First-principles data

With r2SCAN, we obtain for a dilute Au impurity in η-Mn₃N₂ (remark: it replaces Mn; with a chemical potential of -0.29 eV for the replaced atom) a heat of solution from its element of 1.53 eV.
Calculations on the (111) surface of intermetallic Fe₉Co₇ (Pm3̄m, cubic) (FeCo₃-terminated, with 4 Fe beneath and, on the other side, terminated by 4 Fe, with 4 Co beneath) with r2SCAN yield a mean surface energy of 2.98 J/m² and a mean tensile surface stress averaged over directions of 2.2 N/m.